Calculated properties

GdAG (Gd<sub>3</sub>Al<sub>5</sub>O<sub>12</sub>) [Ia-3d] by GGA-PBEsol (remark: without LO-TO splitting) -> highest phonon wavenumber at q = 0 (without LO–TO splitting) 831 cm^-1
Hg1 K2 Se4 Sn1 [I-42m], evaluated at temperature T = 300 K by r2SCAN+rVV10 -> 100 × F<sub>cubic</sub>/F<sub>harmonic</sub> at classical thermal displacements 23, Γ<sub>4ph</sub> as a percentage of Γ<sub>total</sub> for heat-carrying phonons 15, tunnelling contribution as a percentage of thermal conductivity 14